Calculated properties

compound, case, method, remark, result
"slab model of the orthorhombic Pca21 Hf₀.₅Zr₀.₅O₂ (010) surface (free-standing, 6 cation layers)", "polar axis c, Hf and Zr in alternate planes, bare", r2SCAN+rVV10, not checked against measurements, polar displacement in the film's middle as a share of the bulk's (along the bulk's direction) 110 %; polar displacement of the cations relative to the anions in the film's middle (in-plane magnitude) 0.317 Å; polar displacement of the cations relative to the anions in the film's middle (out-of-plane magnitude) 0.000 Å
"slab model of the orthorhombic Pca21 ZrO₂ (111) surface (free-standing, 3 cation layers)", "polar axis c, with 4 H2O taken up on each face and 1 × (H⁺ taken off on the positive face and H⁺ added on the negative face) per 46 Å² cell", r2SCAN+rVV10, not checked against measurements, polar displacement in the film's middle as a share of the bulk's (along the bulk's direction) 102 %; polar displacement of the cations relative to the anions in the film's middle (in-plane magnitude) 0.232 Å; polar displacement of the cations relative to the anions in the film's middle (toward the positive face) 0.184 Å
a free-standing (101) film of 8 cation layers cut from polar orthorhombic (Pca21) HfO2, "polar axis c, 1×2 cell, with 1 × (OH⁻ added on the positive face and H⁺ added on the negative face) per 73 Å² cell", r2SCAN+rVV10, not checked against measurements, polar displacement in the film's middle as a share of the bulk's (along the bulk's direction) 84 %; polar displacement of the cations relative to the anions in the film's middle (in-plane magnitude) 0.190 Å; polar displacement of the cations relative to the anions in the film's middle (toward the positive face) 0.152 Å